Y in place of Hf paired with a vacancy of O at the 180° domain wall on (010) in polar orthorhombic (Pca21) HfO2, with the tetragonal pattern reversed and the polar layers in register, which is locally Pbca, charge +1, defect at (0, 0, 0) and (0.25, -0.25, -0.25) of the non-polar parent's cell, 3-fold O site, one defect per 53 Å² of wall, wall moving with oxygen crossing the cation plane by r2SCAN+rVV10 (remark: not checked against measurements) => barrier for the same area of wall without the defect 0.826 eV